Computed values

r2SCAN meta-GGA predicts that SnCdSe<sub>2</sub> in P3m1 has a mass density of 4.942 g/cm³, a mean nearest-neighbor separation of 2.728 Å, a lattice parameter along the a axis of 4.308 Å, a unit-cell parameter c of 24.40 Å and a mean distance d<sub>avg</sub> of the 4 nearest atoms from the Sn site of 2.927 Å.

r2SCAN meta-GGA predicts that In<sub>4</sub>N<sub>3</sub>P in R3m has a mass density of 6.190 g/cm³, a mean nearest-neighbor separation of 2.208 Å, a lattice parameter along the a axis of 3.670 Å, a unit-cell parameter c of 36.72 Å and a mean first-shell distance at the In site of 2.205 Å.

r2SCAN meta-GGA predicts that VWFe<sub>4</sub> in F-43m has a mass density of 10.13 g/cm³, a mean nearest-neighbor separation of 2.502 Å, a lattice parameter along the a axis of 6.698 Å and a mean distance d<sub>avg</sub> of the 16 nearest atoms from the W site of 2.808 Å.

DFT (PBEsol) predicts that UNiBi<sub>2</sub> in P4/nmm (remark: not the ground state) has a mass density of 13.21 g/cm³, a mean nearest-neighbor separation of 2.878 Å, a lattice parameter along the a axis of 4.487 Å, a unit-cell parameter c of 8.928 Å and a mean first-shell distance at the Bi site of 3.099 Å.

HSE06 hybrid DFT gives K2ZrI4Br2 in I4/m a mass density of 3.713 g/cm³, a mean nearest-neighbor separation of 2.953 Å, a lattice parameter along the a axis of 8.157 Å, a unit-cell parameter c of 11.25 Å and a mean first-shell distance at the I site of 2.878 Å.

rVV10 predicts that Hf<sub>4</sub>NbVSe<sub>6</sub>Te<sub>6</sub> in P1 has a mass density of 6.994 g/cm³, a mean nearest-neighbor separation of 2.707 Å, a lattice parameter along the a axis of 7.589 Å, a lattice constant b of 7.618 Å, a unit-cell parameter c of 10.11 Å and a mean distance d<sub>avg</sub> of the 6 nearest atoms from the V site of 2.718 Å.

r2SCAN+rVV10 gives Nb3Si5C6Ge2 in P3m1 a mass density of 4.981 g/cm³, a mean nearest-neighbor separation of 2.000 Å, a lattice parameter along the a axis of 3.151 Å, a unit-cell parameter c of 24.67 Å and a mean first-shell distance at the Nb site of 2.063 Å.

r2SCAN meta-GGA gives Sr<sub>2</sub>LiAuIn<sub>4</sub> in Amm2 a mass density of 6.702 g/cm³, a mean nearest-neighbor separation of 2.977 Å, a lattice parameter along the a axis of 7.711 Å, a lattice constant b of 4.791 Å, a unit-cell parameter c of 11.25 Å and a mean distance d<sub>avg</sub> of the 9 nearest atoms from the Li site of 3.059 Å.

DFT (PBEsol) gives V<sub>2</sub>Mn<sub>3</sub>CoGe<sub>2</sub> in R3m a mass density of 8.584 g/cm³, a mean nearest-neighbor separation of 2.425 Å, a lattice parameter along the a axis of 4.011 Å, a unit-cell parameter c of 19.62 Å and a mean distance d<sub>avg</sub> of the 8 nearest atoms from the Ge site of 2.455 Å.

r2SCAN meta-GGA gives Y<sub>2</sub>ZrIr<sub>3</sub> in P4/mmm a mass density of 12.12 g/cm³, a mean nearest-neighbor separation of 2.873 Å, a lattice parameter along the a axis of 3.283 Å, a unit-cell parameter c of 10.75 Å and a mean distance d<sub>avg</sub> of the 8 nearest atoms from the Zr site of 2.808 Å.

r2SCAN meta-GGA predicts that ordered SnS<sub>0.25</sub>Se<sub>0.5</sub>Te<sub>0.25</sub> in I-4m2 has a mass density of 5.875 g/cm³, a mean nearest-neighbor separation of 2.958 Å, a lattice parameter along the a axis of 6.080 Å, a unit-cell parameter c of 12.12 Å and a mean distance d<sub>avg</sub> of the 6 nearest atoms from the Sn site of 3.038 Å.

DFT (PBEsol) gives ScSb<sub>2</sub> in P4/nmm a mass density of 6.646 g/cm³, a mean nearest-neighbor separation of 2.985 Å, a lattice parameter along the a axis of 4.080 Å, a unit-cell parameter c of 8.662 Å and a mean distance d<sub>avg</sub> of the 9 nearest atoms from the Sc site of 3.064 Å.